Task: estimate the r2SCAN result for MgAl2N2 (space group P63/mmc, no. 194).
Answer: volume 11.2 Å³ per atom